First-principles data

* amorphous InZnO_x (In/Zn = 1/1), Zn atom (bonded to 4 O at 1.91 to 2.07 Å) (the lower in coupling of 2 such), sample 4, generated by quenching, no defect introduced: HSE06 on r2SCAN geometries (remark: such values missed their lab check; a learned potential made the glass; the sign means little, as η is near 1) ⁶⁷Zn C_Q 18.3 MHz
* the gas-phase ion-pair formation e⁻ + GeH2(NCMe) → GeH2⁻ + MeCN⁺ + e⁻, NCMe: acetonitrile: r2SCAN-D4//ωB97X-D3(BJ) (remark: not checked against measurements) minimum energy thermochemically required for the reaction at 0 K 11.20 eV